Task: estimate the r²SCAN result for the (010) facet of mullite-type Bi₂Ga₄O₉ (top layer Bi (out of BiGa), then 2 O, Ga (out of BiGa), O, O, Ga₂O, O, O, BiGa, 2 O, 2 O, BiGa and O).
Answer: E_SS − E_V (filled surface states) 0.35 eV and directionally averaged tensile surface stress 1.4 N/m